Formula & Space group & Functional & Result & experiment \\
\hline
wurtzstannite copper zinc silicon selenide & - & r2SCAN+rVV10 & density 5.34 g/cc; decomposition energy ΔEd (compound minus competing phases) 2 meV per atom; atomization energy per atom 3.66 eV atom⁻¹ & density = 5.25 g/cm³ \\
Mg3Ag4 & #139 & r2SCAN & density 6.69 g/cc; decomposition energy ΔEd (compound minus competing phases) 9 meV per atom; atomization energy per atom 2.55 eV atom⁻¹; Fermi-level density of states 0.27 per eV per atom & - \\
Co8O2(TeO6)(AsO4)2 & Cmce & r2SCAN+U & density 5.49 g/cc; decomposition energy ΔEd (compound minus competing phases) -6 meV per atom & - \\
Aurivillius-phase strontium bismuth tantalum oxide & #36 & r2SCAN+rVV10 & density 8.84 g/cc; decomposition energy ΔEd (compound minus competing phases) -25 meV per atom; atomization energy per atom 6.18 eV atom⁻¹ & density = 8.785 g/cm³ (orthorhombic layered perovskite, theoretical density from lattice constants) \\
Sc2GeO5 & #15 & r2SCAN & density 3.97 g/cc; decomposition energy ΔEd (compound minus competing phases) -7 meV per atom; atomization energy per atom 6.39 eV atom⁻¹ & - \\
InRu2O6 & #150 & r2SCAN & density 6.95 g/cc; decomposition energy ΔEd (compound minus competing phases) 123 meV per atom; atomization energy per atom 4.75 eV atom⁻¹; Fermi-level density of states 0.23 per eV per atom & - \\
AlTi7N8 & #225 & PBEsol & density 5.36 g/cc; decomposition energy ΔEd (compound minus competing phases) 61 meV per atom; Fermi-level density of states 0.41 per eV per atom & - \\
ordered PbTe0.2S0.8 & #166 & r2SCAN+rVV10 & density 7.74 g/cc; decomposition energy ΔEd (compound minus competing phases) 14 meV per atom; atomization energy per atom 3.63 eV atom⁻¹ & - \\
C15 Au2Bi & - & r2SCAN+rVV10 & density 15.73 g/cc; decomposition energy ΔEd (compound minus competing phases) 13 meV per atom; atomization energy per atom 3.33 eV atom⁻¹; Fermi-level density of states 0.21 per eV per atom & density = 15.5 g/cm³ (maldonite, natural mineral) \\
PdTe5 & #10 & r2SCAN+rVV10 & density 7.22 g/cc; decomposition energy ΔEd (compound minus competing phases) 29 meV per atom; atomization energy per atom 2.95 eV atom⁻¹; Fermi-level density of states 0.38 per eV per atom & - \\
ordered Sr0.875Ca0.125SnF6 & #225 & r2SCAN0 & density 3.19 g/cc; decomposition energy ΔEd (compound minus competing phases) 9 meV per atom & - \\
ZnAlBS4 & #82 & r2SCAN & density 2.93 g/cc; decomposition energy ΔEd (compound minus competing phases) 28 meV per atom; atomization energy per atom 4.19 eV atom⁻¹ & - \\
CrHf15N8 & #44 & r2SCAN & density 13.00 g/cc; decomposition energy ΔEd (compound minus competing phases) 90 meV per atom; atomization energy per atom 6.98 eV atom⁻¹; Fermi-level density of states 0.39 per eV per atom & - \\
Mg7MoO4(O2)6 & #1 & r2SCAN & density 3.67 g/cc; decomposition energy ΔEd (compound minus competing phases) 325 meV per atom; atomization energy per atom 4.42 eV atom⁻¹ & - \\
HfMoSb4 & #8 & HSE06+D3 & density 9.83 g/cc; decomposition energy ΔEd (compound minus competing phases) 7 meV per atom & - \\
CeZn2Al2 & #139 & r2SCAN & density 5.62 g/cc; decomposition energy ΔEd (compound minus competing phases) -65 meV per atom; atomization energy per atom 3.29 eV atom⁻¹; Fermi-level density of states 0.34 per eV per atom & - \\